Calculated properties

crystal; space group; functional; refractive index at long wavelengths; electronic permittivity; refractive index at 589 nm; birefringence at long wavelengths; birefringence at 589 nm; Abbe number
Ba4GaTaO8; Cmmm, orthorhombic; r²SCAN shifted to the HSE06 gap; 1.99; 3.98; 2.03; 0.014; 0.015; 37